DFT results

Compound & Symmetry & Theory & Result \\
\hline
Ba2AgAs3 & No. 69 & r2SCAN+rVV10 & formation energy from the elements -0.87 eV per atom \\
Zr4CoCuP2 & Pm & r²SCAN & resistivity–mean free path product along the worst axis 56.1 ×10⁻¹⁶ Ω m² \\
C24H28Ni2 & No. 2 & r2SCAN+rVV10 & electric field gradient (EFG) Vzz at nickel nuclei 8.57 ×10²¹ V/m²; η of the EFG at Ni 0.66; magnitude of CQ(Ni) 33.6 MHz; highest NQR transition frequency for Ni 18.0 MHz \\
NbWB2 & No. 26 & r²SCAN & elastic constant C11 573 GPa; elastic constant C12 182 GPa; elastic constant C13 204 GPa; elastic constant C22 530 GPa; elastic constant C23 207 GPa; elastic constant C33 539 GPa \\
Y3HfRu4 & No. 123 & r²SCAN & Y 4d orbital occupancy per atom 2.1; occupied Y 4d band center relative to the Fermi level -1.85 eV; Hf 5d orbital occupancy per atom 2.8; occupied Hf 5d band center relative to the Fermi level -2.34 eV; Ru 4d orbital occupancy per atom 7.5; occupied Ru 4d band center relative to the Fermi level -1.63 eV \\
Mn2FeO4 & No. 12 & r2SCAN+U & mean Bader basin volume V_Bader of Mn 8.3 Å3; mean Bader basin volume V_Bader of Fe 10.0 Å3; mean Bader basin volume V_Bader of O 12.6 Å3 \\
Gd2HfO5 & No. 15 & r²SCAN & Gd 5d orbital occupancy per atom 1.2; occupied Gd 5d band center relative to the valence band maximum -2.19 eV; Gd 4f orbital occupancy per atom 7.1; occupied Gd 4f band center relative to the valence band maximum -1.99 eV; Hf 5d orbital occupancy per atom 1.7; occupied Hf 5d band center relative to the valence band maximum -2.74 eV \\
ZrNiBN & No. 129 & r²SCAN & N 2p orbital occupancy per atom 4.1; occupied N 2p band center relative to the Fermi level -5.70 eV \\
Ca3Ag3In8 & No. 71 & r²SCAN & volume-normalised absorption cross-section of a small spherical particle in water over 400–700 nm 12 μm²/μm³; volume-normalised absorption cross-section of a small spherical particle in water over 700–1350 nm 3.8 μm²/μm³ \\
La3Ag2Zn3 & No. 63 & r²SCAN & La 5d orbital occupancy per atom 2.5; occupied La 5d band center relative to the Fermi level -1.72 eV; La 4f orbital occupancy per atom 0.2; occupied La 4f band center relative to the Fermi level -1.31 eV; Ag 4d orbital occupancy per atom 9.7; occupied Ag 4d band center relative to the Fermi level -5.26 eV \\
Au3VTe4 & P-43m & r2SCAN+rVV10 shifted to the HSE06 gap & direct absorption coefficient at 589 nm 43 per μm; ideal solar cell efficiency for a 0.5 μm thick absorber with direct absorption only 17.9 % \\
MnSnF4 & No. 109 & HSE & largest magnitude of the magnetisation integrated over one Mn-centred atomic sphere 4.27 μB \\